DFT results

BaCa2O3 in Immm, on the lattice of BaSr2O3; HSE06 hybrid DFT; calculated smallest direct gap: 4.006 eV